Simulation summary

We ran r2SCAN meta-GGA on Pd3W on amorphous ZrO2 (remark: a learned potential made the glass) and found that its work function of the separated electrode is 4.548 eV and its unrelaxed work of separation is 1.067 J m⁻².

We ran r2SCAN meta-GGA on the largely disordered Hf₃Ag/amorphous ZrO₂ interface, interfacial oxygen 7 nm⁻² (remark: a learned potential made the glass) and found that its work function of the separated electrode is 3.925 eV.